Relaxed structures from a DFT study of Rh at the Σ3 (110) twist grain boundary in bcc Mo

They can include metastable forms and reference structures, such as a clean host or a free molecule. Learned potentials proposed many of the starting structures, and made any amorphous part.

A periodic cell (Mo155Rh), relaxed in r2SCAN with the first 24 atoms held:
156
Lattice="7.7178 5.4573 0 -7.7178 5.4573 0 -1.2939 -1.0299 29.1011" pbc="T T T"
Mo -3.859 4.106 0.008
Mo 3.859 4.106 0.008
Mo -3.859 6.834 0.008
Mo 3.859 6.834 0.008
Mo -1.278 2.285 0.075
Mo 1.276 3.164 0.08
Mo -1.278 5.014 0.075
Mo 6.44 5.014 0.075
Mo -6.442 5.892 0.08
Mo 1.276 5.893 0.08
Mo -1.278 7.742 0.075
Mo 1.276 8.621 0.08
Mo -3.873 1.317 26.81
Mo 1.288 2.204 26.816
Mo -3.873 4.046 26.81
Mo 3.845 4.046 26.81
Mo -6.43 4.932 26.816
Mo 1.288 4.933 26.816
Mo -3.873 6.774 26.81
Mo 1.288 7.661 26.816
Mo -1.293 0.379 26.88
Mo -1.293 3.108 26.88
Mo -1.293 5.836 26.88
Mo -1.293 8.565 26.88
Mo 0.001 1.369 2.288
Mo 2.576 2.283 2.275
Mo -2.573 3.187 2.274
Mo 0.001 4.097 2.287
Mo -5.142 5.011 2.274
Mo 2.575 5.012 2.274
Mo -2.572 5.915 2.274
Mo 5.145 5.916 2.274
Mo 0.001 6.825 2.287
Mo 2.576 7.74 2.275
Mo -2.572 8.645 2.275
Mo 0.001 9.553 2.287
Mo -1.286 2.288 4.506
Mo 1.29 3.193 4.503
Mo -3.857 4.105 4.499
Mo 3.861 4.105 4.5
Mo -1.286 5.017 4.504
Mo 6.432 5.017 4.505
Mo -6.429 5.919 4.503
Mo 1.289 5.92 4.504
Mo -3.858 6.834 4.498
Mo 3.861 6.834 4.499
Mo -1.286 7.745 4.505
Mo 1.289 8.649 4.504
Mo 0.002 1.382 6.733
Mo 2.577 2.289 6.735
Mo -2.574 3.202 6.733
Mo 0.001 4.111 6.737
Mo -5.142 5.017 6.737
Mo 2.578 5.022 6.737
Mo -2.572 5.929 6.735
Mo 5.143 5.93 6.735
Mo 0.002 6.839 6.735
Mo 2.577 7.748 6.734
Mo -2.573 8.66 6.731
Mo 0.003 9.568 6.735
Mo -1.287 2.297 8.966
Mo 1.292 3.201 8.956
Mo -3.858 4.114 8.969
Mo 3.859 4.116 8.97
Mo -1.288 5.027 8.968
Mo 6.432 5.029 8.963
Mo -6.428 5.932 8.966
Mo 1.29 5.934 8.964
Mo -3.863 6.849 8.957
Mo 3.866 6.854 8.978
Mo -1.286 7.756 8.967
Mo 1.285 8.653 8.971
Mo -0.001 1.396 11.186
Mo 2.577 2.3 11.201
Mo -2.554 3.236 11.224
Mo 0.018 4.103 11.156
Mo -5.141 5.032 11.193
Mo 2.573 5.03 11.191
Mo -2.59 5.943 11.176
Mo 5.144 5.936 11.191
Mo -0.014 6.827 11.199
Mo 2.577 7.76 11.194
Mo -2.57 8.662 11.19
Mo 0.003 9.581 11.177
Mo -1.284 2.306 13.398
Mo 1.252 3.223 13.387
Mo 3.859 4.098 13.45
Rh -1.241 5.095 13.355
Mo 6.44 5.057 13.388
Mo -6.434 5.933 13.395
Mo 1.307 5.945 13.392
Mo -3.816 6.811 13.441
Mo 3.879 6.836 13.443
Mo -1.281 7.821 13.383
Mo 1.262 8.648 13.379
Mo -3.878 4.072 13.477
Mo -0.03 6.753 15.635
Mo -0.001 1.298 15.686
Mo -2.59 2.196 15.749
Mo -5.143 3.084 15.74
Mo 2.567 3.073 15.742
Mo -0.012 4.004 15.691
Mo -2.562 4.925 15.688
Mo 5.13 4.92 15.741
Mo 2.572 5.811 15.742
Mo -2.596 7.673 15.75
Mo -0.003 9.491 15.683
Mo -5.128 5.807 15.757
Mo -1.293 0.37 17.946
Mo 1.279 2.19 17.945
Mo -1.291 3.105 17.93
Mo -6.438 4.921 17.942
Mo 1.268 4.924 17.922
Mo -1.304 5.825 17.925
Mo -3.858 6.727 17.942
Mo 1.271 7.647 17.936
Mo -1.291 8.552 17.938
Mo -3.869 3.998 17.954
Mo 3.847 4.009 17.952
Mo 3.848 6.732 17.95
Mo -0.01 1.285 20.156
Mo -2.578 2.195 20.166
Mo -5.154 3.099 20.16
Mo 2.563 3.101 20.156
Mo -0.01 4.015 20.154
Mo -2.577 4.923 20.159
Mo 5.14 4.923 20.162
Mo -5.154 5.827 20.163
Mo 2.561 5.829 20.162
Mo -0.009 6.739 20.151
Mo -2.578 7.652 20.162
Mo -0.009 9.468 20.157
Mo -1.293 0.377 22.4
Mo -3.866 1.291 22.39
Mo 1.275 2.195 22.392
Mo -1.293 3.107 22.398
Mo -3.866 4.019 22.393
Mo 3.852 4.02 22.393
Mo -6.441 4.923 22.39
Mo 1.275 4.923 22.391
Mo -1.294 5.835 22.398
Mo -3.865 6.749 22.391
Mo 1.275 7.651 22.392
Mo -1.292 8.564 22.398
Mo -0.009 1.296 24.616
Mo -2.577 2.2 24.617
Mo -5.152 3.115 24.604
Mo 2.564 3.115 24.605
Mo -7.727 4.026 24.617
Mo -0.009 4.026 24.617
Mo -2.577 4.929 24.615
Mo 5.14 4.929 24.615
Mo -5.154 5.844 24.606
Mo 2.564 5.844 24.607
Mo -0.009 6.755 24.616
Mo -2.578 7.657 24.617

A periodic cell (Mo155Rh), relaxed in r2SCAN with the first 24 atoms held:
156
Lattice="7.7178 5.4573 0 -7.7178 5.4573 0 -1.2939 -1.0299 29.1011" pbc="T T T"
Mo -3.859 4.106 0.008
Mo 3.859 4.106 0.008
Mo -3.859 6.834 0.008
Mo 3.859 6.834 0.008
Mo -1.278 2.285 0.075
Mo 1.276 3.164 0.08
Mo -1.278 5.014 0.075
Mo 6.44 5.014 0.075
Mo -6.442 5.892 0.08
Mo 1.276 5.893 0.08
Mo -1.278 7.742 0.075
Mo 1.276 8.621 0.08
Mo -3.873 1.317 26.81
Mo 1.288 2.204 26.816
Mo -3.873 4.046 26.81
Mo 3.845 4.046 26.81
Mo -6.43 4.932 26.816
Mo 1.288 4.933 26.816
Mo -3.873 6.774 26.81
Mo 1.288 7.661 26.816
Mo -1.293 0.379 26.88
Mo -1.293 3.108 26.88
Mo -1.293 5.836 26.88
Mo -1.293 8.565 26.88
Mo -0.002 1.366 2.287
Mo 2.573 2.28 2.275
Mo -2.575 3.184 2.273
Mo -0.001 4.095 2.288
Mo -5.145 5.009 2.274
Mo 2.573 5.009 2.274
Mo -2.575 5.913 2.275
Mo 5.143 5.913 2.275
Mo -0.001 6.823 2.287
Mo 2.573 7.738 2.275
Mo -2.575 8.642 2.274
Mo -0.002 9.552 2.289
Mo -1.29 2.284 4.505
Mo 1.284 3.188 4.503
Mo -3.862 4.1 4.499
Mo 3.856 4.1 4.499
Mo -1.291 5.013 4.503
Mo 6.426 5.013 4.504
Mo -6.433 5.916 4.504
Mo 1.284 5.916 4.504
Mo -3.862 6.83 4.498
Mo 3.855 6.829 4.497
Mo -1.291 7.741 4.505
Mo 1.284 8.646 4.503
Mo -0.007 1.377 6.733
Mo 2.57 2.284 6.736
Mo -2.582 3.197 6.733
Mo -0.006 4.104 6.737
Mo -5.149 5.014 6.735
Mo 2.57 5.014 6.734
Mo -2.581 5.924 6.734
Mo 5.137 5.925 6.735
Mo -0.006 6.834 6.734
Mo 2.57 7.743 6.736
Mo -2.581 8.653 6.733
Mo -0.006 9.562 6.736
Mo -1.295 2.292 8.965
Mo 1.278 3.198 8.96
Mo -3.867 4.11 8.974
Mo 3.85 4.107 8.969
Mo -1.298 5.021 8.964
Mo 6.423 5.023 8.963
Mo -6.437 5.926 8.967
Mo 1.279 5.926 8.963
Mo -3.868 6.835 8.972
Mo 3.851 6.839 8.968
Mo -1.296 7.749 8.97
Mo 1.279 8.655 8.963
Mo -0.011 1.393 11.177
Mo 2.566 2.287 11.2
Mo -2.589 3.202 11.196
Mo -0.014 4.116 11.178
Mo -5.165 5.024 11.207
Mo 2.564 5.022 11.185
Mo -2.592 5.925 11.209
Mo 5.137 5.928 11.189
Mo -0.014 6.84 11.177
Mo 2.566 7.754 11.194
Mo -2.581 8.659 11.187
Mo -0.002 9.579 11.187
Mo -1.286 2.311 13.392
Mo 1.265 3.191 13.379
Mo 3.855 4.096 13.446
Mo -1.285 5.042 13.389
Mo 6.449 5.045 13.375
Mo -6.424 5.919 13.444
Mo 1.267 5.923 13.388
Mo -3.875 6.848 13.44
Mo 3.854 6.817 13.449
Mo -1.291 7.779 13.391
Mo 1.262 8.628 13.381
Mo -3.89 4.098 13.498
Mo -0.028 1.334 15.651
Mo 2.563 3.102 15.731
Mo 0.011 4.022 15.689
Mo -2.559 4.91 15.738
Mo 5.135 4.923 15.736
Mo 2.571 5.809 15.743
Mo -0.008 6.762 15.682
Mo -2.615 7.633 15.743
Mo 0.035 9.505 15.69
Mo -2.604 2.206 15.753
Mo -5.149 3.045 15.752
Rh -5.105 5.767 15.779
Mo -1.286 0.371 17.941
Mo 1.299 2.168 17.907
Mo -1.289 3.101 17.938
Mo -3.878 4.036 17.931
Mo 3.852 4.008 17.944
Mo 1.277 4.926 17.94
Mo -1.293 5.832 17.941
Mo 1.281 7.657 17.942
Mo -1.29 8.561 17.932
Mo -6.46 4.92 17.956
Mo 3.855 6.738 17.951
Mo -3.848 6.76 17.974
Mo -0.001 4.006 20.146
Mo -0.009 1.29 20.156
Mo -2.581 2.209 20.155
Mo -5.151 3.106 20.159
Mo 2.563 3.108 20.16
Mo -2.575 4.929 20.161
Mo 5.142 4.93 20.16
Mo -5.153 5.835 20.157
Mo 2.566 5.832 20.163
Mo -0.008 6.746 20.156
Mo -2.573 7.661 20.171
Mo -0.013 9.471 20.169
Mo -1.293 0.386 22.397
Mo -3.863 1.295 22.391
Mo 1.278 2.198 22.392
Mo -1.292 3.111 22.399
Mo -3.865 4.024 22.393
Mo 3.854 4.025 22.394
Mo -6.44 4.928 22.39
Mo 1.276 4.928 22.391
Mo -1.291 5.838 22.396
Mo -3.865 6.753 22.39
Mo 1.277 7.654 22.395
Mo -1.292 8.569 22.397
Mo -0.009 1.299 24.616
Mo -2.577 2.202 24.616
Mo -5.153 3.118 24.604
Mo 2.564 3.117 24.604
Mo -7.727 4.028 24.616
Mo -0.009 4.028 24.615
Mo -2.577 4.931 24.616
Mo 5.14 4.931 24.616
Mo -5.153 5.846 24.607
Mo 2.565 5.846 24.605
Mo -0.008 6.756 24.616
Mo -2.577 7.659 24.616

A periodic cell (Mo155Rh), relaxed in r2SCAN with the first 24 atoms held:
156
Lattice="7.7178 5.4573 0 -7.7178 5.4573 0 -1.2939 -1.0299 29.1011" pbc="T T T"
Mo -3.859 4.106 0.008
Mo 3.859 4.106 0.008
Mo -3.859 6.834 0.008
Mo 3.859 6.834 0.008
Mo -1.278 2.285 0.075
Mo 1.276 3.164 0.08
Mo -1.278 5.014 0.075
Mo 6.44 5.014 0.075
Mo -6.442 5.892 0.08
Mo 1.276 5.893 0.08
Mo -1.278 7.742 0.075
Mo 1.276 8.621 0.08
Mo -3.873 1.317 26.81
Mo 1.288 2.204 26.816
Mo -3.873 4.046 26.81
Mo 3.845 4.046 26.81
Mo -6.43 4.932 26.816
Mo 1.288 4.933 26.816
Mo -3.873 6.774 26.81
Mo 1.288 7.661 26.816
Mo -1.293 0.379 26.88
Mo -1.293 3.108 26.88
Mo -1.293 5.836 26.88
Mo -1.293 8.565 26.88
Mo 0.001 1.356 2.288
Mo 2.575 2.27 2.274
Mo -2.573 3.174 2.275
Mo 0.001 4.084 2.287
Mo -5.143 4.999 2.274
Mo 2.575 4.999 2.274
Mo -2.573 5.903 2.274
Mo 5.145 5.902 2.274
Mo 0.001 6.814 2.287
Mo 2.575 7.727 2.275
Mo -2.573 8.632 2.275
Mo 0.001 9.542 2.287
Mo -1.287 2.263 4.504
Mo 1.289 3.167 4.504
Mo -3.856 4.08 4.498
Mo 3.861 4.08 4.499
Mo -1.286 4.993 4.504
Mo 6.432 4.993 4.505
Mo -6.428 5.896 4.503
Mo 1.289 5.896 4.503
Mo -3.857 6.809 4.499
Mo 3.86 6.808 4.5
Mo -1.286 7.721 4.505
Mo 1.289 8.625 4.504
Mo 0.002 1.345 6.736
Mo 2.577 2.254 6.735
Mo -2.573 3.167 6.734
Mo 0.002 4.074 6.733
Mo -5.142 4.984 6.736
Mo 2.578 4.983 6.737
Mo -2.572 5.897 6.735
Mo 5.143 5.891 6.736
Mo 0 6.803 6.735
Mo 2.577 7.71 6.732
Mo -2.574 8.623 6.732
Mo 0.002 9.532 6.734
Mo -1.288 2.254 8.956
Mo 1.29 3.158 8.965
Mo -3.85 4.064 8.957
Mo 3.855 4.057 8.979
Mo -1.287 4.982 8.966
Mo 6.431 4.979 8.965
Mo -6.426 5.885 8.966
Mo 1.289 5.883 8.962
Mo -3.856 6.799 8.969
Mo 3.861 6.797 8.97
Mo -1.281 7.717 8.971
Mo 1.289 8.614 8.965
Mo -0.014 1.355 11.154
Mo 2.556 2.215 11.226
Mo -2.572 3.152 11.201
Mo 0.006 4.061 11.185
Mo -5.12 4.966 11.172
Mo 2.576 4.973 11.193
Mo -2.572 5.879 11.193
Mo 5.147 5.88 11.192
Mo 0.001 6.79 11.176
Mo 2.574 7.706 11.19
Mo -2.574 8.608 11.195
Mo 0.018 9.545 11.198
Rh -6.472 5.811 13.345
Mo -1.243 2.234 13.38
Mo 1.293 3.148 13.405
Mo 3.843 4.049 13.449
Mo -3.891 4.075 13.443
Mo -1.276 4.982 13.389
Mo 6.414 4.973 13.39
Mo 1.282 5.859 13.392
Mo -1.255 7.726 13.372
Mo 1.284 8.552 13.383
Mo -3.834 6.81 13.482
Mo 3.862 6.788 13.452
Mo 0.021 9.52 15.64
Mo 0.007 1.351 15.69
Mo -2.572 2.248 15.737
Mo -0.001 4.056 15.682
Mo 5.139 4.971 15.741
Mo -5.163 5.871 15.689
Mo 2.584 5.863 15.749
Mo 0.001 6.782 15.679
Mo -2.578 7.696 15.734
Mo -5.129 3.117 15.751
Mo 2.59 3.135 15.765
Mo -2.595 4.974 15.752
Mo -1.275 0.41 17.924
Mo 1.283 2.231 17.932
Mo -1.285 3.144 17.945
Mo -3.865 4.061 17.94
Mo -6.42 4.967 17.923
Mo 1.286 4.966 17.946
Mo -1.285 5.869 17.94
Mo 1.285 7.698 17.937
Mo -1.276 8.6 17.937
Mo 3.867 4.055 17.953
Mo -3.853 6.787 17.953
Mo 3.866 6.779 17.952
Mo 0 1.317 20.153
Mo -2.569 2.232 20.156
Mo -5.146 3.137 20.161
Mo 2.572 3.138 20.166
Mo 0 4.048 20.157
Mo -2.57 4.963 20.164
Mo 5.151 4.96 20.163
Mo -5.147 5.866 20.158
Mo 2.572 5.866 20.162
Mo -0.001 6.779 20.157
Mo -2.57 7.69 20.16
Mo -0.001 9.508 20.152
Mo -1.287 0.403 22.398
Mo -3.859 1.317 22.393
Mo 1.281 2.22 22.391
Mo -1.287 3.132 22.398
Mo -3.86 4.045 22.391
Mo 3.859 4.044 22.39
Mo -6.435 4.949 22.391
Mo 1.281 4.949 22.393
Mo -1.288 5.861 22.397
Mo -3.859 6.775 22.394
Mo 1.28 7.678 22.391
Mo -1.286 8.59 22.399
Mo -0.006 1.31 24.617
Mo -2.575 2.214 24.615
Mo -5.15 3.129 24.606
Mo 2.567 3.129 24.607
Mo -7.724 4.038 24.616
Mo -0.006 4.039 24.615
Mo -2.575 4.942 24.616
Mo 5.143 4.943 24.617
Mo -5.151 5.857 24.604
Mo 2.568 5.857 24.604
Mo -0.006 6.767 24.617
Mo -2.575 7.671 24.615

A periodic cell (Mo155Rh), relaxed in r2SCAN with the first 24 atoms held:
156
Lattice="7.7178 5.4573 0 -7.7178 5.4573 0 -1.2939 -1.0299 29.1011" pbc="T T T"
Mo -3.859 4.106 0.008
Mo 3.859 4.106 0.008
Mo -3.859 6.834 0.008
Mo 3.859 6.834 0.008
Mo -1.278 2.285 0.075
Mo 1.276 3.164 0.08
Mo -1.278 5.014 0.075
Mo 6.44 5.014 0.075
Mo -6.442 5.892 0.08
Mo 1.276 5.893 0.08
Mo -1.278 7.742 0.075
Mo 1.276 8.621 0.08
Mo -3.873 1.317 26.81
Mo 1.288 2.204 26.816
Mo -3.873 4.046 26.81
Mo 3.845 4.046 26.81
Mo -6.43 4.932 26.816
Mo 1.288 4.933 26.816
Mo -3.873 6.774 26.81
Mo 1.288 7.661 26.816
Mo -1.293 0.379 26.88
Mo -1.293 3.108 26.88
Mo -1.293 5.836 26.88
Mo -1.293 8.565 26.88
Mo 0.005 1.355 2.288
Mo 2.579 2.269 2.273
Mo -2.569 3.173 2.275
Mo 0.005 4.083 2.286
Mo -5.138 4.998 2.275
Mo 2.579 4.998 2.275
Mo -2.569 5.901 2.274
Mo 5.149 5.902 2.273
Mo 0.005 6.812 2.288
Mo 2.579 7.727 2.274
Mo -2.568 8.631 2.275
Mo 0.005 9.54 2.287
Mo -1.278 2.261 4.503
Mo 1.296 3.166 4.504
Mo -3.849 4.078 4.497
Mo 3.869 4.078 4.496
Mo -1.279 4.991 4.505
Mo 6.439 4.991 4.505
Mo -6.42 5.894 4.502
Mo 1.297 5.894 4.503
Mo -3.85 6.808 4.499
Mo 3.868 6.808 4.498
Mo -1.278 7.719 4.504
Mo 1.297 8.623 4.504
Mo 0.014 1.343 6.736
Mo 2.59 2.251 6.733
Mo -2.563 3.163 6.734
Mo 0.014 4.071 6.732
Mo -5.129 4.981 6.735
Mo 2.588 4.98 6.735
Mo -2.561 5.89 6.733
Mo 5.155 5.891 6.731
Mo 0.013 6.801 6.735
Mo 2.588 7.71 6.734
Mo -2.563 8.62 6.734
Mo 0.013 9.529 6.733
Mo -1.271 2.248 8.959
Mo 1.304 3.154 8.964
Mo -3.841 4.068 8.97
Mo 3.875 4.064 8.967
Mo -1.273 4.977 8.967
Mo 6.446 4.977 8.963
Mo -6.412 5.882 8.962
Mo 1.302 5.88 8.961
Mo -3.843 6.793 8.973
Mo 3.875 6.795 8.968
Mo -1.272 7.706 8.964
Mo 1.304 8.611 8.969
Mo 0.023 1.33 11.174
Mo 2.598 2.242 11.195
Mo -2.559 3.155 11.198
Mo 0.021 4.054 11.174
Mo -5.118 4.975 11.207
Mo 2.589 4.973 11.19
Mo -2.545 5.875 11.207
Mo 5.162 5.877 11.184
Mo 0.009 6.781 11.188
Mo 2.588 7.698 11.185
Mo -2.557 8.603 11.194
Mo 0.021 9.518 11.176
Mo -1.25 2.252 13.365
Mo 1.297 3.138 13.395
Mo -3.834 4.034 13.439
Mo -1.285 4.972 13.442
Mo 6.462 4.981 13.382
Mo -6.423 5.863 13.387
Mo 1.279 5.858 13.377
Mo 3.875 6.787 13.449
Mo -1.253 7.726 13.382
Mo 1.303 8.585 13.393
Mo 3.876 4.063 13.451
Mo -3.821 6.781 13.493
Mo 0.033 4.037 15.648
Mo -0.007 1.343 15.683
Mo -2.555 2.238 15.721
Mo -5.094 3.164 15.749
Mo 5.151 4.984 15.739
Mo -5.155 5.883 15.74
Mo 2.59 5.874 15.742
Mo -0.024 6.775 15.689
Mo 0.013 9.517 15.679
Mo 2.609 3.131 15.759
Rh -2.607 5.037 15.784
Mo -2.566 7.751 15.752
Mo -1.274 0.418 17.938
Mo 1.292 2.243 17.936
Mo -1.295 3.178 17.904
Mo -6.422 4.97 17.939
Mo 1.292 4.973 17.939
Mo -3.834 6.762 17.932
Mo 3.874 6.79 17.943
Mo 1.294 7.698 17.931
Mo -1.277 8.602 17.943
Mo -3.866 4.038 17.975
Mo 3.868 4.061 17.952
Mo -1.251 5.883 17.96
Mo -0.001 1.336 20.144
Mo -2.561 2.234 20.16
Mo -5.142 3.138 20.169
Mo 2.583 3.132 20.154
Mo 0.007 4.05 20.155
Mo -2.561 4.964 20.158
Mo 5.155 4.967 20.163
Mo -5.141 5.871 20.16
Mo 2.577 5.868 20.16
Mo 0.011 6.785 20.168
Mo -2.564 7.694 20.16
Mo 0.007 9.51 20.155
Mo -1.282 0.405 22.397
Mo -3.855 1.319 22.394
Mo 1.286 2.223 22.392
Mo -1.283 3.135 22.399
Mo -3.855 4.048 22.39
Mo 3.861 4.048 22.392
Mo 1.287 4.947 22.389
Mo -6.433 4.955 22.388
Mo -1.284 5.862 22.396
Mo -3.855 6.776 22.393
Mo 1.286 7.679 22.39
Mo -1.283 8.593 22.401
Mo -0.003 1.312 24.614
Mo -2.572 2.216 24.615
Mo -5.149 3.131 24.605
Mo 2.57 3.129 24.605
Mo -7.722 4.041 24.616
Mo -0.003 4.041 24.615
Mo -2.571 4.944 24.617
Mo 5.146 4.944 24.616
Mo -5.148 5.858 24.605
Mo 2.57 5.858 24.606
Mo -0.003 6.768 24.616
Mo -2.572 7.672 24.615

A periodic cell (Mo155Rh), relaxed in r2SCAN with the first 24 atoms held:
156
Lattice="7.7178 5.4573 0 -7.7178 5.4573 0 -1.2939 -1.0299 29.1011" pbc="T T T"
Mo -3.859 4.106 0.008
Mo 3.859 4.106 0.008
Mo -3.859 6.834 0.008
Mo 3.859 6.834 0.008
Mo -1.278 2.285 0.075
Mo 1.276 3.164 0.08
Mo -1.278 5.014 0.075
Mo 6.44 5.014 0.075
Mo -6.442 5.892 0.08
Mo 1.276 5.893 0.08
Mo -1.278 7.742 0.075
Mo 1.276 8.621 0.08
Mo -3.873 1.317 26.81
Mo 1.288 2.204 26.816
Mo -3.873 4.046 26.81
Mo 3.845 4.046 26.81
Mo -6.43 4.932 26.816
Mo 1.288 4.933 26.816
Mo -3.873 6.774 26.81
Mo 1.288 7.661 26.816
Mo -1.293 0.379 26.88
Mo -1.293 3.108 26.88
Mo -1.293 5.836 26.88
Mo -1.293 8.565 26.88
Mo 0 1.363 2.287
Mo 2.575 2.278 2.274
Mo -2.575 3.182 2.274
Mo 0 4.092 2.288
Mo -5.144 5.006 2.274
Mo 2.575 5.006 2.274
Mo -2.574 5.911 2.274
Mo 5.144 5.91 2.275
Mo -0.001 6.82 2.288
Mo 2.574 7.735 2.275
Mo -2.574 8.639 2.274
Mo -0.001 9.549 2.288
Mo -1.289 2.278 4.506
Mo 1.286 3.182 4.503
Mo -3.86 4.095 4.5
Mo 3.857 4.095 4.5
Mo -1.289 5.007 4.504
Mo 6.429 5.007 4.505
Mo -6.431 5.911 4.504
Mo 1.286 5.912 4.505
Mo -3.86 6.824 4.498
Mo 3.858 6.823 4.498
Mo -1.289 7.735 4.505
Mo 1.287 8.64 4.504
Mo -0.003 1.366 6.734
Mo 2.573 2.275 6.737
Mo -2.577 3.187 6.73
Mo -0.003 4.097 6.734
Mo -5.145 5.005 6.736
Mo 2.572 5.006 6.732
Mo -2.578 5.917 6.736
Mo 5.141 5.916 6.734
Mo -0.002 6.827 6.734
Mo 2.572 7.734 6.736
Mo -2.578 8.645 6.734
Mo -0.003 9.554 6.733
Mo -1.29 2.281 8.964
Mo 1.281 3.189 8.952
Mo -3.862 4.099 8.973
Mo 3.854 4.097 8.972
Mo -1.288 5.007 8.953
Mo 6.423 5.004 8.97
Mo -6.432 5.914 8.968
Mo 1.282 5.915 8.963
Mo -3.863 6.827 8.974
Mo 3.855 6.826 8.964
Mo -1.293 7.74 8.968
Mo 1.287 8.65 8.969
Mo -0.002 1.376 11.177
Mo 2.561 2.286 11.19
Mo -2.582 3.188 11.191
Mo -0.005 4.102 11.183
Mo -5.136 5.029 11.213
Mo 2.572 5.009 11.191
Mo -2.574 5.915 11.189
Mo 5.141 5.92 11.185
Mo -0.007 6.828 11.179
Mo 2.566 7.734 11.187
Mo -2.592 8.626 11.212
Mo -0.004 9.559 11.178
Mo -1.28 2.303 13.379
Mo 1.295 3.169 13.39
Mo -3.878 4.032 13.447
Mo 3.869 4.135 13.444
Mo -1.308 5.045 13.384
Mo 6.428 5.029 13.376
Mo -6.464 5.895 13.397
Mo 1.27 5.907 13.385
Mo -1.263 7.776 13.395
Mo 1.283 8.639 13.386
Rh -3.867 6.81 13.47
Mo 3.855 6.813 13.452
Mo 0.005 1.3 15.673
Mo -2.585 2.206 15.742
Mo 2.586 3.081 15.729
Mo -0.005 4.037 15.674
Mo -2.591 4.942 15.727
Mo 5.132 4.93 15.745
Mo -5.141 5.815 15.723
Mo 2.573 5.823 15.748
Mo -0.015 6.772 15.678
Mo -2.586 7.663 15.723
Mo -0.005 9.493 15.685
Mo -5.144 3.094 15.76
Mo -1.289 0.383 17.939
Mo 1.285 2.203 17.929
Mo -1.288 3.114 17.93
Mo -3.863 4.025 17.945
Mo 3.857 4.015 17.943
Mo 1.281 4.93 17.929
Mo -1.294 5.842 17.932
Mo -3.86 6.748 17.945
Mo 1.28 7.663 17.942
Mo -6.443 4.936 17.952
Mo 3.857 6.747 17.954
Mo -1.284 8.57 17.952
Mo -0.008 1.298 20.159
Mo -2.575 2.21 20.16
Mo -5.151 3.111 20.166
Mo 2.566 3.112 20.161
Mo -0.006 4.024 20.154
Mo -2.573 4.936 20.163
Mo 5.144 4.937 20.166
Mo -5.15 5.842 20.158
Mo 2.567 5.838 20.16
Mo -0.004 6.751 20.158
Mo -2.575 7.664 20.159
Mo -0.005 9.482 20.155
Mo -1.29 0.388 22.395
Mo -3.863 1.3 22.393
Mo 1.279 2.203 22.391
Mo -1.29 3.116 22.399
Mo -3.864 4.029 22.392
Mo 3.855 4.028 22.392
Mo -6.44 4.932 22.393
Mo 1.278 4.932 22.392
Mo -1.292 5.844 22.397
Mo -3.863 6.757 22.393
Mo 1.278 7.659 22.39
Mo -1.291 8.573 22.399
Mo -0.008 1.302 24.617
Mo -2.576 2.205 24.616
Mo -5.152 3.12 24.606
Mo 2.565 3.12 24.606
Mo -7.726 4.03 24.616
Mo -0.008 4.03 24.615
Mo -2.576 4.933 24.617
Mo 5.141 4.933 24.617
Mo -5.152 5.849 24.606
Mo 2.566 5.848 24.605
Mo -0.008 6.759 24.617
Mo -2.576 7.662 24.616
